Calculated properties

- LaAl<sub>2</sub>Ge<sub>2</sub> [P-3m1], substitutional Si impurity at the Ge site, 1-in-12 replacement: PET-OMat-S (machine-learned potential) substitution energy 0.15 eV
- D023 HfAl3 [I4/mmm], Mo substituting for Hf, 1 in 10: PBE (remark: doubtful: it includes the strain energy of another functional's geometry) substitution energy 1.04 eV